Calculated properties

Task: estimate the r2SCAN+U+rVV10 result for monoclinic LiTiBr4 (space group P2/m, no. 10).
Answer: ΔE_hull 0.0 meV atom⁻¹ and density 4.04 g/cm³

Task: estimate the r2SCAN result for CaAg3In2 (space group C2/m).
Answer: shear modulus 21.1 GPa, Young's modulus 57.0 GPa, Poisson's coefficient ν 0.35, density 7.47 g/cm³, bulk modulus of elasticity 64.3 GPa and universal anisotropy factor AU 1.4